Task: estimate the r2SCAN meta-GGA result for Sr2BiAlS5 (Cmc21).
Answer: refractive index na (E ∥ a) 2.529, refractive index nb (E ∥ b) 2.405 and refractive index for polarisation parallel to the c-axis 2.325

Q: What does r2SCAN meta-GGA give for Mg2CdZn2Se5 (No. 44)?
A: The refractive index na (E ∥ a) is 2.343, the refractive index nb (E ∥ b) is 2.318 and the refractive index for polarisation parallel to the c-axis is 2.328.

Q: What does r2SCAN meta-GGA give for MgIn2Te2Se2 (No. 5)?
A: The refractive index n for polarisation along θ = 5° from z, φ = 0° from x is 2.556, the refractive index nb (E ∥ b) is 2.596 and the refractive index n for polarisation along θ = 85° from z, φ = 180° from x is 2.667.

Q: What does r2SCAN meta-GGA give for wurtz-kesterite Li2ZnSnS4?
A: The refractive index with the optical electric field parallel to the z axis is 2.122, the refractive index nb (E ∥ b) is 2.169 and the refractive index na (E ∥ a) is 2.172.